Calculated properties

Compound  Case  Functional  Remark  Result
restructured bare (010) surface of β-Ga$_2$O$_3$ following adsorption of 5.1 molecules of HF per square nanometer  lateral cell area of 1.37 nm²  r2SCAN+rVV10  a rebuilt layer, which a real surface needn't reach  Q$_{Bader}$ (mean, before modification) of surface Ga that ends up bonded to 1 added F 1.92 e; mean Bader charge of surface Ga bonded to 1 added F, after modification 2.02 e; initial mean bond distance to back-bonded O neighbours, intact bonds, for surface Ga that takes up 1 added F 1.968 Å; mean Ga–O back-bond length after modification, intact back bonds of surface Ga bonded to 1 added F 1.907 Å
Si0.5Ge0.5(100), with OH on each dimer's Si and H on its Ge, on alternate sides of the row, after replacing 1.6 OH per nm² by Cl  lateral cell area of 1.23 nm²  r2SCAN+rVV10  one random arrangement of the alloy  Q$_{Bader}$ (mean, before modification) of surface Si that ends up bonded to 1 added Cl 1.03 e; mean Bader charge of surface Si bonded to 1 added Cl, after modification 0.76 e; avg. length of intact Si–Ge/Si–Si back bonds, before modification, surface Si binding 1 added Cl 2.401 Å; mean interatomic distance along the retained back-bonds between surface Si bound to 1 newly introduced Cl and its Ge and Si neighbours, following modification 2.396 Å